Compound & Case & Method & Remark & ¹¹⁵In nuclear quadrupole coupling constant (C_Q) [MHz] \\
\hline
low-density a-InGaZnO4 model with ρ = 5.24 g·cm⁻³ & In atom (bonded to 5 O; 2.71 Å from the defect) at interstitial H (charge -1; as a hydroxyl; nearest metals Zn at 2.5 Å, In at 2.7 Å, In at 2.7 Å, Zn at 3.1 Å and In at 3.3 Å) & LAK on r2SCAN geometries & such values missed their lab check, which had only other elements; a learned potential made the glass; it may ionize in a larger cell; metals trap two of the electrons, and in HSE06 such forms are almost never as stable as charge +1; includes a lasting rearrangement of the glass; the sign means little, as η is near 1 & -240 \\